[r2SCAN-D4//ωB97X-D3(BJ)] gas-phase dissociative ionization e⁻ + SbMe2(NHMe) → SbMe(NHMe)⁺ + CH3 + 2 e⁻ (remark: not checked against measurements): thermodynamic energy threshold E_thr at 0 K = 8.77 eV
[B2GP-PLYP-D3(BJ)//ωB97X-D3(BJ)] the gas-phase dissociative ionization e⁻ + GeCl3 → GeCl2⁺ + Cl + 2 e⁻ (remark: not checked against measurements): thermodynamic energy threshold E_thr at 0 K = 11.99 eV
[ωB97M-V//ωB97X-D3(BJ)] gas-phase dissociative ionization e⁻ + AlF3(OMe2) → AlF3 + Me2O⁺ + 2 e⁻ (remark: not checked against measurements): thermodynamic energy threshold E_thr at 0 K = 11.25 eV
[B2GP-PLYP-D3(BJ)//ωB97X-D3(BJ)] gas-phase Br⁺ formation via e⁻ + SnBr → Sn + Br⁺ + 2e⁻ (remark: not checked against measurements; an atom's spin-orbit lowering may be too small): thermodynamic energy threshold E_thr at 0 K = 15.05 eV
[B2GP-PLYP-D3(BJ)//ωB97X-D3(BJ)] dissociative electron attachment to gas-phase NiH2 yielding NiH⁻ + H (remark: not checked against measurements; a ground state's spin is unsure): thermodynamic energy threshold E_thr at 0 K = 1.82 eV
[r2SCAN-D4//ωB97X-D3(BJ)] dipolar dissociation (DD) channel e⁻ + SeS2 → S⁻ + [SeS]⁺ + e⁻ (gas phase) (remark: not checked against measurements): thermodynamic energy threshold E_thr at 0 K = 9.67 eV
[ωB97M-V//ωB97X-D3(BJ)] the gas-phase dissociative ionization e⁻ + WCl3Br2 → WCl2Br2⁺ + Cl + 2 e⁻ (remark: not checked against measurements): thermodynamic energy threshold E_thr at 0 K = 10.70 eV
[ωB97M-V//ωB97X-D3(BJ)] dissociative electron capture by gaseous La(OH)2 to form the La(OH)⁻ anion and neutral OH (remark: not checked against measurements): thermodynamic energy threshold E_thr at 0 K = 4.79 eV
[CCSD(T)//ωB97X-D3(BJ)] dissociative electron capture by gaseous SnH(OH)3 to form the SnH(OH)2⁻ anion and neutral OH (remark: not checked against measurements): thermodynamic energy threshold E_thr at 0 K = 1.58 eV
[ωB97M-V//ωB97X-D3(BJ)] the gas-phase ion-pair formation e⁻ + GaCl2(SMe) → GaCl2⁻ + SMe⁺ + e⁻ (remark: not checked against measurements): thermodynamic energy threshold E_thr at 0 K = 9.32 eV
[r2SCAN-D4//ωB97X-D3(BJ)] dissociative electron attachment to gas-phase OsOF2 yielding F⁻ and OsOF (remark: not checked against measurements): thermodynamic energy threshold E_thr at 0 K = 1.89 eV
[r2SCAN-D4//ωB97X-D3(BJ)] the gas-phase ion-pair formation e⁻ + FeCl2(CO)2 → FeCl(CO)2⁺ + Cl⁻ + e⁻ (remark: not checked against measurements): thermodynamic energy threshold E_thr at 0 K = 7.79 eV
[ωB97M-V//ωB97X-D3(BJ)] process ZnFBr(g) + e⁻ → ZnBr(g) + F⁺(g) + 2e⁻ (remark: not checked against measurements): thermodynamic energy threshold E_thr at 0 K = 22.56 eV
[r2SCAN-D4//ωB97X-D3(BJ)] the gas-phase dissociative ionization e⁻ + Rh(CO)(PMe3) → Rh(CO)⁺ + PMe3 + 2 e⁻ (remark: not checked against measurements): thermodynamic energy threshold E_thr at 0 K = 9.86 eV
[r2SCAN-D4//ωB97X-D3(BJ)] dissociative electron attachment to gas-phase HfClBr2 yielding HfBr2⁻ + Cl (remark: not checked against measurements): thermodynamic energy threshold E_thr at 0 K = 4.10 eV
[PBE0-D3(BJ)//ωB97X-D3(BJ)] gas-phase electron-impact dissociative ionization PH(CF3) + e⁻ → CF3⁺ + PH + 2e⁻ (remark: not checked against measurements): thermodynamic energy threshold E_thr at 0 K = 11.83 eV
[PBE0-D3(BJ)//ωB97X-D3(BJ)] gas-phase dissociative ionization e⁻ + Ni(dmamp) → Ni + dmamp⁺ (rearranged) + 2 e⁻, dmamp: 1-dimethylamino-2-methyl-2-propoxo (remark: not checked against measurements; the double hybrid and the other functionals disagree): thermodynamic energy threshold E_thr at 0 K = 8.26 eV
[B2GP-PLYP-D3(BJ)//ωB97X-D3(BJ)] the gas-phase dissociative ionization e⁻ + Re(O)H → ReO + H⁺ + 2 e⁻ (remark: not checked against measurements; a ground state's spin is unsure; lacks the spin-orbit correction): thermodynamic energy threshold E_thr at 0 K = 16.68 eV
[B2GP-PLYP-D3(BJ)//ωB97X-D3(BJ)] the gas-phase ion-pair formation e⁻ + Mn2(CO)10 → Mn(CO)5⁺ + Mn(CO)5⁻ + e⁻ (remark: not checked against measurements): thermodynamic energy threshold E_thr at 0 K = 6.87 eV
[r2SCAN-D4//ωB97X-D3(BJ)] reaction TaF(OH)(g) + e⁻ → TaF(g) + OH⁻(g) (remark: not checked against measurements; a ground state's spin is unsure): thermodynamic energy threshold E_thr at 0 K = 4.20 eV
[ωB97M-V//ωB97X-D3(BJ)] the gas-phase dissociative ionization e⁻ + HfH2Cl → HfH2⁺ + Cl + 2 e⁻ (remark: not checked against measurements): thermodynamic energy threshold E_thr at 0 K = 12.47 eV
[r2SCAN-D4//ωB97X-D3(BJ)] process TaFCl(g) + e⁻ → TaF(g) + Cl⁺(g) + 2e⁻ (remark: not checked against measurements; a ground state's spin is unsure): thermodynamic energy threshold E_thr at 0 K = 18.43 eV
[ωB97M-V//ωB97X-D3(BJ)] gas-phase dissociative electron attachment e⁻ + GaMe(CF3) → Ga(CF3)⁻ + CH3 (remark: not checked against measurements): thermodynamic energy threshold E_thr at 0 K = 0.70 eV
[B2GP-PLYP-D3(BJ)//ωB97X-D3(BJ)] the gas-phase ion-pair formation e⁻ + Rh(O)H → RhO⁺ + H⁻ + e⁻ (remark: not checked against measurements): thermodynamic energy threshold E_thr at 0 K = 10.65 eV